crystal, system, theory, remark, result
"initially bare α-quartz SiO2(0001), closed by siloxane bridges, after replacing 1.4 O per nm² by 2 Cl each", "reaction O(surface) + 2 HCl(g) → 2 Cl(surface) + H2O(g), 1.44 nm² cell", HSE06//r2SCAN+rVV10, "not checked against measurements; a rebuilt layer, which a real surface needn't reach", average reaction energy from zero to this coverage 0.38 eV; mean energy change of the reaction on going from 0.7 nm⁻² to this coverage 0.24 eV
bare Au(111), "ordered monolayer of the thiol C7H8S (R-SH → RS* + ½ H2, R = benzyl), 3.43 molecules per nm², 1 per cell", r2SCAN+rVV10 on rev-vdW-DF2 geometries, not checked against measurements; without the metal adatoms that real thiolates bind; without the herringbone reconstruction, grafting energy per molecule from the vapour onto the ungrafted surface (favourable when negative) -1.06 eV